crystal & symmetry & system & functional & remark & defect formation energy [eV] \\
\hline
Ga2Al4PAs5 & No. 8 & neutral antisite arsenic on the aluminum sublattice (As_{Al}) (site 4 of 4), 36-atom cell, from the pure elements & MACE-MPA-0+D3(BJ) (machine-learned potential) & - & 1.6 \\
Si2GeN4 & No. 11 & neutral germanium vacancy (V_{Ge}), 28-atom cell, from the pure elements & DFT (r2SCAN) & - & 9.2 \\
Al4HfZrC5 & No. 160 & neutral aluminum vacancy (V_{Al}) (site 4 of 4), 33-atom cell, from the pure elements & WC & doubtful: it includes the strain energy of another functional's geometry & 5.8 \\
cubic BaSnO3 & - & neutral barium vacancy (V_{Ba}), 40-atom cell, from the pure elements & DFT (PBEsol) & - & 9.0 \\
Ni3N & P6322 & neutral N interstitial, 24-atom cell, Ni-rich & DFT (r2SCAN) & doubtful: it includes the strain energy of another functional's geometry & 1.7 \\
Ti2HfCN2 & No. 164 & neutral hafnium vacancy (V_{Hf}), 24-atom cell, from the pure elements & LAK & doubtful: it includes the strain energy of another functional's geometry & 2.3 \\
Ti2TaVSi4 & No. 25 & neutral antisite silicon on the titanium sublattice (Si_{Ti}) (next to 8 Si and 4 V), 32-atom cell, from the pure elements & DFT (r2SCAN) & - & 2.5 \\
K2GeF6 & No. 147 & neutral potassium vacancy (V_{K}), 27-atom cell, from the pure elements & vdW-DF-cx & doubtful: it includes the strain energy of another functional's geometry & 7.6 \\
Si2GeSn & R3m & neutral Ge-on-Sn antisite, 52-atom cell, from the pure elements & DFT (PBE) & - & -0.4 \\
ordered Sn0.25Si0.75 & No. 156 & neutral antisite silicon on the tin sublattice (Si_{Sn}), 36-atom cell, Sn-rich & DFT (PBE) & - & -0.7 \\
ordered Hf0.5Zr0.5SiO4 & No. 119 & neutral oxygen self-interstitial (O_{i}), 36-atom cell, from the pure elements & r2SCAN+rVV10 & doubtful: it includes the strain energy of another functional's geometry & 2.2 \\
RuIrBr6 & No. 162 & neutral bromine vacancy (V_{Br}), 24-atom cell, from the pure elements & PBE+D3(BJ) & - & 2.4 \\
Ga5Al3As8 & P3m1 & neutral As-on-Ga antisite (site 2 of 5), 48-atom cell, from the pure elements & DFT (PBEsol) & doubtful: it includes the strain energy of another functional's geometry & 1.9 \\
PtNi2Cu2Al5 & No. 156 & neutral aluminum vacancy (V_{Al}) (next to 6 Al, 1 Cu and 4 Ni), 30-atom cell, from the pure elements & DFT (r2SCAN) & doubtful: it includes the strain energy of another functional's geometry & 2.7 \\
ordered LiCl0.5Br0.5 & No. 156 & neutral lithium vacancy (V_{Li}) (next to 1 Br and 3 Cl), 36-atom cell, from the pure elements & DFT (PBEsol) & - & 4.8 \\
TiNb2MoSi8 & No. 21 & neutral silicon vacancy (V_{Si}) (next to 1 Mo, 2 Nb, 9 Si and 2 Ti), 24-atom cell, from the pure elements & PET-OMAD-S (machine-learned potential) & - & 1.9 \\
Ti5Se4 & I4/m & neutral Se interstitial, 27-atom cell, Ti-rich & PET-OMAD-S (machine-learned potential) & - & 5.1 \\
ordered Al0.75In0.25 & No. 139 & neutral indium vacancy (V_{In}), 36-atom cell, In-rich & DFT (r2SCAN) & doubtful: it includes the strain energy of another functional's geometry & 0.5 \\
4H-ZnS & - & neutral sulfur vacancy (V_{S}) (site 1 of 2), 32-atom cell, Zn-rich & DFT (LDA) & doubtful: it includes the strain energy of another functional's geometry & 2.5 \\
ordered Ta0.5Nb0.5N & No. 187 & neutral tantalum vacancy (V_{Ta}), 36-atom cell, from the pure elements & PET-MAD-S 1.6 (machine-learned potential) & - & 1.0 \\
Bi5SbSeTe5 & P3m1 & neutral Te vacancy (site 1 of 5), 36-atom cell, from the pure elements & PBE+D3(BJ) & - & 1.7 \\
Ti2NbAlC2 & No. 156 & neutral niobium vacancy (V_{Nb}) (3-fold site), 48-atom cell, from the pure elements & PET-MAD-S 1.6 (machine-learned potential) & - & 4.4 \\
Hf3S5Se & No. 156 & neutral hafnium vacancy (V_{Hf}) (site 2 of 3), 36-atom cell, from the pure elements & DFT (LDA) & doubtful: it includes the strain energy of another functional's geometry & 9.3 \\
Pt2Al3 & No. 164 & neutral interstitial oxygen atom (O_{i}), 30-atom cell, Pt-rich & DFT (PBE) & doubtful: it includes the strain energy of another functional's geometry & -0.8 \\